Computed values

When Co3Ge2Sn (No. 191) is calculated with r²SCAN, the formation energy is -0.08 eV per atom.
We ran HSEsol on Ca2InZn2 (No. 71) and found that its volume is 24.0 Å³ per atom.
When PdNi2Sn4 (R-3m) (at 8 GPa) is calculated with HSE12, the volume is 17.7 Å³ per atom.
When Cd2HgZn3S6 (P3m1) (-2% biaxial strain in the (10-10) plane) is calculated with HSEsol+SOC, the calculated band gap is 1.76 eV.